A Cl atom (in Cl2Si; bonded to Si) of reacted SiH2Cl2 (split into Cl2Si (on Rh) and 2 × H (on Rh)) on pristine Rh(111) (areal coverage of 1.01 per square nanometer) was studied in r2SCAN ΔSCF on r2SCAN+rVV10 geometries (remark: its lab check passed, but had no case like this; other products may be lower), where its chlorine 2p3/2 electron binding energy below the Fermi level after calibration against a single experimental peak equals 198.97 eV.

thermal ALD of Mo on Mo(110) using MoO2I2 and Zn(C2H5)2 (doses: 10 Pa for 2 s then 100 Pa for 10 s, with 5 s purges) was studied in a mean-field microkinetic model on optB88-vdW//rev-vdW-DF2 (worse than guessing on published processes) (remark: this model missed its lab check; saturation is unsure, as dense layers rebuild the surface; no growth of Mo, with solid MoO2 favoured; that may be false, as this functional puts deposition too far uphill), where its net Mo loading per cycle at T = 100 °C equals 0.00 atoms/nm².

Within HSE06, a Si atom (bonded to 4 O at 1.60 to 1.63 Å; 0.6 Å into the amorphous SiO2 from the interface) in a stack of o-phase Hf0.5Zr0.5O2(100) on an amorphous SiO2 layer (remark: one small model of the interface; the alloy is an ordered stand-in) is found to have a net charge on Si from ground-state IAO population analysis of 1.75 e.

Within r2SCAN+rVV10, r-TiO2 (rutile phase) ((110)-oriented film under +0.5% biaxial strain, space group Imma) (remark: not checked against measurements; its symmetry isn't settled) is found to have a mean Ti–X distance (X = bonded atom) of 1.957 Å, a min. Ti bond length of 1.905 Å, an effective coordination number (ECN) of titanium of 5.9, a largest deviation of Ti from its ideal lattice site of 0.08 Å and a largest deviation of O from its ideal lattice site of 0.01 Å.

SiHCl3 + Si2H6 → SiH3SiCl3 + SiH4 (silylation, gas phase) was studied in r2SCAN-D4//ωB97X-D3(BJ) (remark: not checked against measurements), where its enthalpy of the singlet transition state relative to the separated reactants at 298 K equals 241.3 kJ/mol.

the gas-phase dissociative electron attachment e⁻ + GeMeBr2 → GeBr2⁻ + CH3 was studied in B2GP-PLYP-D3(BJ)//ωB97X-D3(BJ) (remark: not checked against measurements), where its thermodynamic threshold (T = 0 K) equals -0.31 eV.

Within r2SCAN+rVV10, the reaction O-AlMe2* + H2O → O-AlMe(OH)* + CH4 (co-reactant's ligand exchange; following O-H* + AlMe3 → O-AlMe2* + CH4; the grafted Al is bonded to one O and one OH of the surface) on amorphous InGaZnO4 surface with an OH density of 6.9 nm⁻² (1.16 nm² supercell) (remark: one patch of a glass that a learned potential made) is found to have a ZPE contribution to the adsorption energy of the precursor state before reaction of 0.13 eV.

bond scission in adsorbed N2H4 to give 2 NH2* on Ir(111) was studied in harmonic transition-state theory on RPBE//rev-vdW-DF2, where its log10 of the forward rate constant in s⁻¹ at 200 °C equals 11.4, its log10 of the forward rate constant in s⁻¹ at 300 °C equals 11.6, its log10 of the forward rate constant in s⁻¹ at 400 °C equals 11.8, its log10 of the reverse rate constant in s⁻¹ at 300 °C, per site at unit coverages equals 1.9 and its reactive sticking coefficient at 300 °C (log10) equals -0.2.

an extra Cs atom in amorphous Al2O3 (charge +1, mean over cells) was studied in DD-PBE0 on r2SCAN geometries (remark: not checked against measurements; a learned potential made the glass; a lower path may be missing), where its overall barrier to travel 10 Å from the most stable position equals 5.70 eV.

The reaction CoCp(CO)2 → C7H4CoO2* + H* (by C-H scission; CoCp(CO)2 = dicarbonyl(cyclopentadienyl)cobalt) on bare W(110) surface (at a gas pressure of 10 Pa, in a 1.13 nm² simulation cell) was studied in transition-state theory on rev-vdW-DF2//r2SCAN+rVV10 (remark: this method missed its lab check on sticking probabilities; assumes that the H is carried off; the adsorbed molecule has a nearly broken bond; with estimated vibrations), where its log10 of net reaction events per site per second at 150 °C, disregarding competing reactions equals 0.9, its log10 of net reaction events per site per second at 250 °C, disregarding competing reactions equals 3.3, its log10 of net reaction events per site per second at 350 °C, disregarding competing reactions equals 4.1 and its log10 of net reaction events per site per second at 450 °C, disregarding competing reactions equals 4.2.

An O atom (bonded to 3 In and 1 Zn; 2.85 Å from the defect) at an O vacancy (charge 0; the missing O was bonded to 3 In and 1 Ga; nearest metals Ga at 1.6 Å, In at 1.8 Å, In at 2.4 Å, In at 2.7 Å and In at 3.4 Å) in a-InGaZnO (In:Ga:Zn = 3:1:1) was studied in r2SCAN (remark: such values missed their lab check; a learned potential made the glass), where its oxygen-17 quadrupolar coupling C_Q equals 2.09 MHz and its ηQ equals 0.42.

Within LC-ωPBE-D3(BJ)/SMD//B3LYP-D4 with no outer waters, the aqueous conversion of [Au(C2H5NO2)(OH)(H2O)2]²⁺ (square planar, singlet, ligand bound by 1 amine N, protonated at carboxyl O) to [Au(C2H4NO2)(H2O)2]²⁺ (square planar, singlet, ligand bound by 1 amine N and 1 carboxyl O) (balanced by liquid water; ligand, in any protonation state: glycinate) (remark: not checked against measurements) is found to have a standard-state Gibbs free energy change (25 °C) of -15.9 kJ/mol.